First-principles data

Formula; Symmetry; System; Theory; Lowest zone-center optical phonon frequency (negative if imaginary) [cm^-1]
ordered Hf0.25Zr0.75O2; C222, orthorhombic; -; PET-OMat-S (machine-learned potential); 118.7
Al2Ga3InP6; P3m1, trigonal; -; GFN1-xTB (tight binding); 38.05
Cd2MgSSe2; Imm2, orthorhombic; under biaxial strain of -3.6% in the (001) plane; PET-OMAD-S (machine-learned potential); 36.44
NbAg3S4; P-43m, cubic; -; r2SCAN; 42.31